First-principles data

Task: estimate the G0W0@ωB97X-D3(BJ)//ωB97X-D3(BJ) result for gaseous SiF4(py) (name: tetrafluoro(pyridine)silicon) (remark: not checked against measurements).
Answer: binding energy of occupied level 18 (counted from the highest, with levels of like energy grouped) 21.7 eV, binding energy of occupied level 19 (counted from the highest, with levels of like energy grouped) 25.4 eV, binding energy of occupied level 20 (counted from the highest, with levels of like energy grouped) 26.4 eV, binding energy of occupied level 21 (counted from the highest, with levels of like energy grouped) 30.5 eV, binding energy of occupied level 22 (counted from the highest, with levels of like energy grouped) 36.0 eV and binding energy of occupied level 23 (counted from the highest, with levels of like energy grouped) 36.9 eV

Q: What does G0W0@ωB97X-D3(BJ)//ωB97X-D3(BJ) give for gaseous (CF3)2CHOH (name: hexafluoroisopropanol) (remark: not checked against measurements)?
A: The binding energy of occupied level 18 (counted from the highest, with levels of like energy grouped) is 26.5 eV, the binding energy of occupied level 19 (counted from the highest, with levels of like energy grouped) is 33.8 eV and the binding energy of occupied level 20 (counted from the highest, with levels of like energy grouped) is 38.8 eV.